Computed values

| formula | space group | case | method | remark | result |
|---|---|---|---|---|---|
| rhombohedral Zn<sub>7</sub>S<sub>4</sub>Se<sub>3</sub> | No. 160 | R3m ordering, 29% unlike pairs | PBEsol | - | mean atomic volume 20.5 Å3/atom |
| orthorhombic Al<sub>8</sub>WTa<sub>2</sub>Ti | No. 44 | - | PBE | doubtful: it includes the strain energy of another functional's geometry | formation energy from the elements -0.20 eV per atom |